formula; case; method; remark; infrared intensity (per cell, summed over both in-plane directions) [km/mol]
α-cristobalite SiO2(101) with 4.9 single silanols per nm²; band of the O-H stretch of hydrogen-bonded OH bonded to Si (one mode per cell) at the reacting site after the step O-SiMe3* + AlCl3 → O-AlCl2* + SiMe3Cl (earlier: SiMe3(NMe2) binds at O-H and loses NMe2 as HNMe2), 1.6 nm² cell; GGA-PBEsol; "not checked against measurements; the product may have lower forms; rough, from few k-points"; 450